First-principles data

antifluorite Li2S (No. 225); PBE0; unit cell dimension a 5.674 Å [observed: a = 5.72 Å (anti-fluorite, 298 K)]